{"compound": "antipolar orthorhombic (Pbca) ZrO2 with Se on 6.25% of the anion sites", "system": "Zr32O60Se4 cell at its equilibrium lattice parameters", "method": "LDA", "remark": "not checked against measurements", "relative energy (polar Pca2_1 phase = 0) [meV per formula unit]": -0.4}
{"compound": "the reaction cyclo[CCH(O)CH2CH2CCHCHCH2]* → cyclo[CCH(O)CH2CH2CCHCHCH]* + H* on Rh(100)", "method": "r²SCAN+rVV10//rev-vdW-DF2", "remark": "not checked against measurements", "reaction energy with each species adsorbed separately [eV]": -0.36}
{"compound": "perovskite BaTiO3 with 1 Y for Ba and 1 Al for Ti in 8 formula units", "system": "one quasi-random cell, stress-free, space group Cm", "method": "r²SCAN+rVV10", "remark": "not checked against measurements", "O character of the VBM": 0.99, "Ti contribution to the conduction band minimum": 0.92, "O contribution to the conduction band minimum": 0.06}
{"compound": "indium gallium oxide (amorphous, 1 In per 1 Ga)", "system": "O atom (bonded to 2 In and 1 Ga; 2.63 Å from the defect) at an O vacancy with one H 3.2 Å away (charge -1; as H on metal; the missing O was bonded to 3 In and 1 Ga; the metals nearest to the vacant site are Ga at 1.7 Å, In at 1.8 Å, In at 2.5 Å, Ga at 3.6 Å and Ga at 3.7 Å)", "method": "r²SCAN", "remark": "such values missed their lab check; a learned potential made the glass; metals trap two of the electrons, and in HSE06 such forms are almost never as stable as charge +1", "C_Q(¹⁷O) [MHz]": 5.54, "quadrupolar asymmetry parameter ηQ": 0.09}
{"compound": "BAs:Mg (F-43m, [Mg] = 2.3×10²¹ cm⁻³, 6.25% of the B sublattice)", "system": "neutral dopants in a periodic supercell, undoped r2SCAN lattice parameters, without SOC", "method": "LAK on r²SCAN geometries", "remark": "not checked against measurements", "Fermi energy below the valence band edge for jellium doping of the pure host to the same hole density [eV]": 0.587}
{"compound": "zincblende BN", "system": "pair made of oxygen replacing nitrogen and carbon replacing boron (ON–CB), charge +1, spin 1/2, about C3v symmetry, nucleus: B with 4 N at 1.56 Å, 4.84 Å from the atom with the most spin, mean of 3 alike", "method": "r²SCAN on HSE06 geometries", "remark": "in a test radical the isotropic part was over 25% off the all-electron value", "a_iso(¹¹B) [MHz]": 1.35, "¹¹B anisotropic hyperfine constant b (A∥ = a + 2b) [MHz]": 0.27}
{"compound": "α-cristobalite SiO2(101) with 4.9 single silanols per nm²", "system": "band of the O-H stretch of hydrogen-bonded OH bonded to Si (one mode per cell) at the reacting site before the step O-MoCl3(OH)* + H2O → O-MoCl2(OH)2* + HCl (earlier: MoCl5 binds at O-H and loses Cl as HCl, then H2O replaces the grafted group's Cl with OH, releasing HCl), 1.6 nm² cell", "method": "rev-vdW-DF2", "remark": "not checked against measurements", "absolute IR intensity A per cell (E-field perpendicular to the surface) [km/mol]": 130}
{"compound": "α-Si3N4", "system": "aluminum interstitial (Al_i)", "method": "HSE06", "shortest Al–N bond length, q = -5 [Å]": 1.80}